Crystal; Symmetry; Functional; Remark; Formation energy [eV/atom]
ZnCdSi2Ge2O10; No. 5; r2SCAN+D3(BJ); doubtful: it includes the strain energy of another functional's geometry; -2.10
YScInAl; P4mm; SevenNet-0 (machine-learned potential); -; -0.48